Q: What does r2SCAN + spin-orbit coupling give for LiMgHgBi (F-43m)?
A: The r2SCAN gap with SOC is 0.00 eV.